compound; symmetry; system; theory; result
orthorhombic Cu4InGaAl2S8; Amm2; uniaxially strained by +1% along [100]; r2SCAN; "hole effective mass (harmonic mean over directions) 0.611 m_0; elastic strain energy 0.565 meV atom⁻¹; uniaxial normal stress (compression negative) 1.014 GPa"
trigonal La3Y2LuO9; P3m1; -1.5% (10-10) biaxial strain; SG4; calculated VBM–CBM gap 3.26 eV
HfO3; R-3m; -; RPA@r²SCAN; enthalpy of formation -1.97 eV per atom
monoclinic Cd3S2Te; Cm; +4.5% (001) biaxial strain; PET-OMat-S (machine-learned potential); mean atomic volume 31.0 Å3/atom
Ti3WCu3; R3m; -; r2SCAN; density of electronic states g(E) within roughly 0.2 eV on either side of the Fermi level 0.856 states/eV per atom
monoclinic SnZrTiSe6; Cm; -; HSE06; calculated min. direct gap 1.198 eV
rhombohedral Sc4Pd3In; R-3m; -; PET-OMat-S (machine-learned potential); enthalpy of formation -0.77 eV per atom
trigonal SrNi2O6; P-31m; at the lattice parameters of SrPt2O6; HSE06; largest atomic spin magnetic moment 0.775 μB